PBEsol+DMFT at 600 K with a fixed double counting, paramagnetic gives tetragonal ScMn2Ga5 [P4/mmm] (double counting: fixed, bands: pbesol, kelvin: 600) a gap in the paramagnetic DMFT spectral function of 0.0 eV, a largest persistent on-site moment along one axis in the paramagnetic DMFT solution of 3.02 Bohr magnetons and a max. local √⟨m_z²⟩ (DMFT) of 3.29 Bohr magnetons.
r²SCAN+rVV10 predicts that the (310) surface plane of monoclinic (HI)(I2) [P2_1/c] has a γ_surf of 0.2 J/m2.